Compound & Case & Functional & Shortest adsorbate-to-substrate C–Mo bond distance [Å] & Shortest adsorbate-to-substrate O–Mo bond distance [Å] & C-H bond length of the adsorbed species [Å] & C-O bond length of the adsorbed species [Å] \\
\hline
HCHO on Mo(110) with 12.5 preadsorbed CO per nm² & slab area 1.12 × 10⁻¹⁴ cm² per cell & rev-vdW-DF2 & 2.19 & 2.09 & 1.09 & 1.42 \\